## cubic LaN(100)/cubic SrTiO₃(100) heterojunction
r²SCAN+rVV10 with HSE06 band edges results
valence band offset Ev(LaN) − Ev(SrTiO₃): 1.31 eV
conduction band offset Ec(LaN) − Ec(SrTiO₃): -1.39 eV

## hexagonal C(0001) deposited on cubic MgSe(100)
r²SCAN+rVV10 results
remark: this method failed a lab check: work of separation
interfacial work of separation: 0.323 J/m^2

## Fm-3m Pd(100) on P4/nmm LaSF(101), fit 3
r²SCAN+rVV10 with HSE06 band edges results
remark: this method failed a lab check: a barrier's change between two metals on one substrate
n-SBH: 0.319 eV
p-SBH: 2.03 eV

## monoclinic XeF₃(111̄)/cubic BaSnO₃(100) heterojunction
r²SCAN+rVV10 with HSE06 band edges results
valence band offset Ev(XeF₃) − Ev(BaSnO₃): -1.41 eV
conduction band offset Ec(XeF₃) − Ec(BaSnO₃): 0.241 eV

## rhombohedral Bi₂GeTe₄(0001) deposited on rhombohedral MoS₂(0001)
r²SCAN+rVV10 results
interfacial work of separation: 0.280 J/m^2
minimum interfacial distance: 3.48 angstrom
interface dipole barrier: -0.125 eV

## PdIn on CdZnTe2(001)
r2SCAN results
γ_int: 0.716 J/m^2

## R-3m KNdTe2(10-14) on P42/mnm SnO2(100)
r²SCAN+rVV10 results
interfacial work of separation: 1.02 J/m^2
minimum interfacial distance: 2.33 angstrom
interface dipole barrier: -1.35 eV

## cubic TiN(100) deposited on rhombohedral Bi₂Te₂Se(0001)
r²SCAN+rVV10 results
minimum interfacial distance: 3.10 angstrom
interface dipole barrier: -1.25 eV

## MgZr₄O₉ in C2/m, monoclinic, (2 0 1)-oriented surface
r2SCAN results
remark: may be polar
γ_surf: 1.36 J/m^2

## PtSeS/MoₓW₁₋ₓSe₂ (x = 0.25) heterobilayer
r²SCAN+rVV10 with HSE06 band edges results
remark: this method failed a lab check: barrier for holes
valence band offset Ev(Mo₀.₂₅W₀.₇₅Se₂) − Ev(PtSeS): 1.28 eV

## hexagonal C(0001) deposited on tetragonal SnO(001)
r²SCAN+rVV10 results
remark: this method failed a lab check: work of separation
interfacial work of separation: 0.264 J/m^2

## cubic LaSb(100) deposited on monoclinic Y₂SiO₅(101̄)
r²SCAN+rVV10 results
remark: this method failed a lab check: work of separation
interfacial work of separation: 1.31 J/m^2

## Pa₃Al in Pm3̄m, cubic
r2SCAN results
average volume per atom: 23.1 Å3/atom

## Fe₃In in Pmmn, orthorhombic, (1 0 0)-oriented surface
r2SCAN results
work function Φ: 4.56 eV

## Cmcm ScGe2(010) on Imma Zn2SnO4(001) [spinel (100)]
r²SCAN+rVV10 results
remark: this method failed a lab check: work of separation
interfacial work of separation: 2.35 J/m^2

## orthorhombic Gd₃NbO₇(010)/monoclinic BiVO₄(010) heterojunction
r²SCAN+rVV10 with HSE06 band edges results
remark: 4f levels left out
valence band offset Ev(Gd₃NbO₇) − Ev(BiVO₄): 1.01 eV
conduction band offset Ec(Gd₃NbO₇) − Ec(BiVO₄): 2.13 eV